Calculated properties

PET-OMat-S (machine-learned potential) run on K₂TlGaSe₆ (potassium thallium gallium selenide) (Cm) finished: E_f = -0.5 eV/atom
DFT-PBEsol run on Zn₂SnSiO₆ (R3) finished: E_f = -1.9 eV/atom
TM run on Rh2CuAl (P4/mmm) finished: E_f = -0.5 eV/atom
DFT-r2SCAN run on NbPtSi (Pnma) finished: E_f = -0.9 eV/atom
r²SCAN+D3(BJ)-ATM run on Ge₃Ga₃Sb₃SeS₂ (P31m) finished: E_f = -0.3 eV/atom
DFT-r2SCAN run on Ag-Cu-Al compound Ag₂CuAl (Pmmm) finished: E_f = 0.0 eV/atom
DFT-HSE06 run on Au₃PSe₄ (Pmn2₁) finished: E_f = 0.0 eV/atom
vdW-DF-cx run on Sc₂TiNbO₇ (scandium titanium niobium oxide) (Cm) (remark: doubtful: it includes the strain energy of another functional's geometry) finished: E_f = -3.3 eV/atom
PET-OMAD-S (machine-learned potential) run on SbInS₃ (P2₁/m) finished: E_f = -0.4 eV/atom
r²SCAN-L run on CuPSe (Pmn2₁) finished: E_f = 0.0 eV/atom
SOGGA run on InSiS₃ (P3̄1m) (remark: doubtful: it includes the strain energy of another functional's geometry) finished: E_f = -0.6 eV/atom
DFT-r2SCAN run on Y₂NiZnSi₂ (yttrium nickel zinc silicide) (Pmm2) finished: E_f = -0.8 eV/atom
DFT-PBEsol run on Sn₃ZnSe₄ (tin zinc selenide) (Amm2) finished: E_f = -0.4 eV/atom
DFT (LDA) run on Sr₂CuPdCl₈ (strontium copper palladium chloride) (Fmmm) (remark: not the ground state; doubtful) finished: E_f = -1.9 eV/atom
r²SCAN+SOC run on Cd₄ZnSeTe₄ (I4̄m2) (remark: doubtful: it includes the strain energy of another functional's geometry) finished: E_f = -0.6 eV/atom
MACE-MPA-0 (machine-learned potential) run on Rb₂LiAgThO₄ (Cm) finished: E_f = -2.1 eV/atom
RPA@PBEsol run on Mn₂AlGe (manganese aluminum germanide) (I4mm) (remark: doubtful: it includes the strain energy of another functional's geometry) finished: E_f = -0.2 eV/atom
DFT-PBEsol run on Ca-Au-Mg compound Ca₂AuMg (P4/mmm) finished: E_f = -0.4 eV/atom
mBEEF run on RbSrIrH₆ (rubidium strontium iridium hydride) (F4̄3m) finished: E_f = -0.5 eV/atom
r²SCAN+SOC run on MoTi₃C₂Si₂ (Pmm2) finished: E_f = -0.3 eV/atom
r²SCAN+SOC run on Ca-Rh-Al compound CaRhAl (P6̄2m) finished: E_f = -0.6 eV/atom
rMS-RPBEl run on CaPb₃F₈ (calcium lead fluoride) (Pm3̄m) finished: E_f = -2.5 eV/atom
PET-OMat-S (machine-learned potential) run on Al-Co compound Al₂Co (P4/mmm) finished: E_f = -0.4 eV/atom
vdW-DF3-opt2 run on Pd5AlGe (P4/mmm) (remark: doubtful: it includes the strain energy of another functional's geometry) finished: E_f = -0.6 eV/atom